Calculated properties

When Sc substituting for Al at the coincidence interface of Al3Sc(111) with Si-terminated 3C-SiC(111) (lowest-energy site, 1 antisite per 1.16 nm², 4:13 surface-cell coincidence, twist 13.9°, SiC strain 4.1% and 4.1%) is calculated with r²SCAN (remark: an idealized interface, with no sites tried inside the SiC), the atomic volume of the Sc antisite from Voronoi tessellation is 18.0 Å³. We ran PBEsol ΔSCF on HSE06 geometries on an O atom (bonded to 2 Hf at 2.08 to 2.22 Å and 2 Zr at 2.10 to 2.44 Å; 2.8 Å into the orthorhombic Hf0.5Zr0.5O2 from the interface) in a stack of Hf0.5Zr0.5O2 (orthorhombic, (100) orientation) on Al2O3 (amorphous) (remark: atoms' shifts narrowly missed their lab check; one small model of the interface; the alloy is an ordered stand-in) and found that its O 1s XPS chemical shift referenced to the mean line in the interior of the orthorhombic Hf0.5Zr0.5O2 is 0.05 eV, its initial-state part of the O 1s shift (relative to the mean line inside the orthorhombic Hf0.5Zr0.5O2) is 0.00 eV and its final-state (screening) part of the O 1s shift (relative to the mean line inside the orthorhombic Hf0.5Zr0.5O2) is 0.05 eV.